Calculated properties

With r2SCAN ΔSCF on r2SCAN+rVV10 geometries, we obtain for a Cl atom (bonded to Ti, and to W of the surface; one of 4 alike) of intact adsorbed TiCl4 on clean (110) surface of tungsten (adsorption density 0.88 nm⁻²) (remark: not checked against measurements; at best metastable, as a reacted form is lower) a BE(Cl 2p3/2) + Φ(adsorbate-free surface) − BE(Cl 2p3/2, Cl bonded to Ti in TiCl4 gas) of -2.34 eV, a Cl 2p3/2 BE shift, initial-state part (adsorbate-free surface WF added, reference: Cl bonded to Ti in gas-phase TiCl4) of 0.05 eV and a Cl 2p3/2 BE shift due to final-state effects, referenced to Cl bound to Ti in TiCl4 vapor (WF of the adsorbate-free surface added to the BE) of -2.39 eV.

With RPBE ΔSCF on r2SCAN+rVV10 geometries, we obtain for a Cl atom (bonded to 3 Rh of the surface) of reacted NbCl5 (split into Cl4Nb (on Rh) and Cl (on Rh)) on clean (111) surface of rhodium (adsorption density 1.01 nm⁻²) (remark: not checked against measurements; other products may be lower) a ΔEB(Cl 2p3/2) + Φ(adsorbate-free surface), relative to the average over 5 Cl bonded to Nb in gaseous NbCl5 of -2.09 eV.

Calculations on a Cl atom (bonded to B, and to Hf of the surface) of intact adsorbed BCl3 on fluorinated monoclinic HfO2(001), with 7.6 bridging F per nm² (coverage 0.95 per nm²) with PBEsol ΔSCF on r2SCAN+rVV10 geometries (remark: not checked against measurements; one of several forms of this termination; the surface is metastable, as it has a lower form; partly dissociated, with a bond stretched by over 18%) yield a chemical shift ΔEb of the chlorine 2p3/2 binding energy relative to chlorine bonded to boron in BCl3 vapour of -2.46 eV.

With PBEsol ΔSCF on r2SCAN+rVV10 geometries, we obtain for a Cl atom (bonded to Al) of intact adsorbed AlMe2Cl on Si(100)-(2×1), with one F on each dimer atom (coverage 0.85 per nm²) (remark: not checked against measurements; at best metastable, as a reacted form is lower) a Cl 2p3/2 chemical shift referenced to Cl bonded to Al in gas-phase DMAC (dimethylaluminum chloride) of -1.02 eV.

With PBEsol ΔSCF on r2SCAN+rVV10 geometries, we obtain for a Cl atom (bonded to Al; accepting an H bond from N, accepting 2 H bonds from O) of intact adsorbed AlMe2Cl on β-Si3N4(0001) with 6.0 OH and 6.0 NH per nm² (coverage 0.67 per nm²) (remark: not checked against measurements; the surface is metastable, as it has a lower form; a bond of the surface opens) a Cl 2p3/2 chemical shift referenced to Cl bonded to Al in gas-phase DMAC (dimethylaluminum chloride) of -1.50 eV.

With HSE06 ΔSCF on r2SCAN+rVV10 geometries, we obtain for a Cl atom (bonded to Si, and to Al of the surface) of intact adsorbed SiMe3Cl on clean (1-102)-oriented α-Al2O3 surface (adsorption density 0.82 nm⁻²) (remark: not checked against measurements; at best metastable, as a reacted form is lower) a ΔBE(Cl 2p3/2) relative to gas-phase (CH3)3SiCl (Cl bonded to Si) of 0.21 eV.

Calculations on a Cl atom (in Cl5Si2; bonded to Si; Cl-Si 2.08 Å) of reacted Si2Cl6 (split into Cl5Si2 (on Ge) and Cl (on Ge)) on bare Ge(100), with buckled dimers (p(2×2)) (coverage 0.78 per nm²) with r2SCAN ΔSCF on r2SCAN+rVV10 geometries (remark: not checked against measurements; other products may be lower) yield a chemical shift ΔEb of the chlorine 2p3/2 binding energy relative to chlorine bonded to silicon in Si2Cl6 vapour of -1.55 eV, a Cl 2p3/2 binding-energy shift excluding final-state relaxation, relative to Cl bound to Si in gaseous Si2Cl6 of 0.27 eV and a final-state relaxation contribution to the Cl 2p3/2 chemical shift from chlorine bonded to silicon in the free Si2Cl6 molecule of -1.82 eV.

With r2SCAN ΔSCF on r2SCAN+rVV10 geometries, we obtain for a Cl atom (bonded to P; one of 3 alike) of intact adsorbed PCl3 on (2×2)-O_hcp/Ru(0001) at θ_O = 0.25 (adsorption density 0.99 nm⁻²) (remark: not checked against measurements; at best metastable, as a reacted form is lower) a BE(Cl 2p3/2) + Φ(adsorbate-free surface) − BE(Cl 2p3/2, Cl bonded to P in PCl3 gas) of -2.12 eV, a Cl 2p3/2 BE shift, initial-state part (adsorbate-free surface WF added, reference: Cl bonded to P in gas-phase PCl3) of 0.29 eV and a Cl 2p3/2 BE shift due to final-state effects, referenced to Cl bound to P in PCl3 vapor (WF of the adsorbate-free surface added to the BE) of -2.41 eV.

Calculations on a Cl atom (bonded to Zn of the surface) of reacted SiH2Cl2 (split into ClH2Si (on O) and Cl (on Zn)) on ZnO(0001) (wurtzite, hydroxylated, 5.6 bridging OH/nm²) (adsorption density 0.92 nm⁻²) with PBEsol ΔSCF on r2SCAN+rVV10 geometries (remark: not checked against measurements; the slab has an unscreened polarization field; other products may be lower) yield a chemical shift ΔEb of the chlorine 2p3/2 binding energy relative to chlorine bonded to silicon in SiH2Cl2 vapour of -4.87 eV.

Calculations on a Cl atom (bonded to W, and to 3 Mo of the surface; one of 2 alike) of intact adsorbed WCl5 on bare Mo(110) (coverage 0.89 per nm²) with r2SCAN ΔSCF on r2SCAN+rVV10 geometries (remark: not checked against measurements; at best metastable, as a reacted form is lower) yield a BE(Cl 2p3/2) + Φ(adsorbate-free surface) − BE(Cl 2p3/2, Cl bonded to H in HCl gas) of -3.27 eV, a Cl 2p3/2 BE shift, initial-state part (adsorbate-free surface WF added, reference: Cl bonded to H in gas-phase HCl) of 1.12 eV and a Cl 2p3/2 BE shift due to final-state effects, referenced to Cl bound to H in HCl vapor (WF of the adsorbate-free surface added to the BE) of -4.39 eV.

With r2SCAN ΔSCF on r2SCAN+rVV10 geometries, we obtain for a Cl atom (bonded to Zr of the surface) of intact adsorbed Si2Cl6 on hydroxylated m-ZrO2(-111) at a bridging OH coverage of 4.5 nm⁻² (adsorption density 0.75 nm⁻²) (remark: not checked against measurements; partly dissociated, with a bond stretched by over 18%; a bond of the surface opens) a chemical shift ΔEb of the chlorine 2p3/2 binding energy relative to chlorine bonded to silicon in Si2Cl6 vapour of -3.31 eV, a Cl 2p3/2 binding-energy shift excluding final-state relaxation, relative to Cl bound to Si in gaseous Si2Cl6 of -1.68 eV and a final-state relaxation contribution to the Cl 2p3/2 chemical shift from chlorine bonded to silicon in the free Si2Cl6 molecule of -1.63 eV.

Calculations on a Cl atom (in AlClHO; bonded to Al; accepting an H bond from O) of the adsorbed product of the step O-AlMeCl* + H2O → O-AlCl(OH)* + CH4 (earlier: AlMe2Cl monomer binds at O-H and loses Me as CH4) on hydroxylated hexagonal La2O3(0001), with 10.0 OH per nm² (coverage 0.83 per nm²) with PBEsol ΔSCF on r2SCAN+rVV10 geometries (remark: not checked against measurements; one of several forms of this termination; the surface is metastable, as it has a lower form; the product may have lower forms; a little less sure, as it converged slowly) yield a Cl 2p3/2 chemical shift referenced to Cl bonded to Al in gas-phase DMAC (dimethylaluminum chloride) of -2.39 eV.

With PBEsol ΔSCF on r2SCAN+rVV10 geometries, we obtain for a Cl atom (bonded to Si, and to Ir of the surface) of intact adsorbed SiMeCl3 on Ir(111), with a quarter layer of O in fcc hollows (2×2) (coverage 0.98 per nm²) (remark: not checked against measurements; at best metastable, as a reacted form is lower) a core-level Cl 2p3/2 binding-energy shift (relative to Cl bonded to Si in gaseous SiMeCl3, after adding the adsorbate-free surface's work function) of -1.02 eV.

With PBEsol ΔSCF on r2SCAN+rVV10 geometries, we obtain for a Cl atom (in Cl4Mo; bonded to Mo, and to 2 Cu of the surface; one of 2 alike) of the adsorbed product of the step MoCl5 → MoCl4* + Cl* on clean (110) surface of copper (adsorption density 0.93 nm⁻²) (remark: not checked against measurements; the product may have lower forms) a BE(Cl 2p3/2) + Φ(adsorbate-free surface) − BE(Cl 2p3/2, Cl bonded to H in HCl gas) of -3.93 eV.

Calculations on a Cl atom (in AlCl2; bonded to Al; accepting an H bond from N; one of 2 alike) of the adsorbed product of the step N-H* + AlCl3 → N-AlCl2* + HCl on (111) face of TiN with NH filling all positions of the missing next nitrogen layer (adsorption density 1.08 nm⁻²) with RPBE ΔSCF on r2SCAN+rVV10 geometries (remark: not checked against measurements; an idealized termination; the product may have lower forms) yield a BE(Cl 2p3/2) + Φ(adsorbate-free surface) − BE(Cl 2p3/2, Cl bonded to Al in AlCl3 gas) of -4.81 eV.

With r2SCAN ΔSCF on r2SCAN+rVV10 geometries, we obtain for a Cl atom (bonded to W, and to Al of the surface; one of 4 alike) of intact adsorbed WCl5 on clean (111) surface of aluminum (adsorption density 0.91 nm⁻²) (remark: not checked against measurements; may be in another magnetic state) a BE(Cl 2p3/2) + Φ(adsorbate-free surface) − BE(Cl 2p3/2, Cl bonded to H in HCl gas) of -5.03 eV, a Cl 2p3/2 BE shift, initial-state part (adsorbate-free surface WF added, reference: Cl bonded to H in gas-phase HCl) of -0.49 eV and a Cl 2p3/2 BE shift due to final-state effects, referenced to Cl bound to H in HCl vapor (WF of the adsorbate-free surface added to the BE) of -4.54 eV.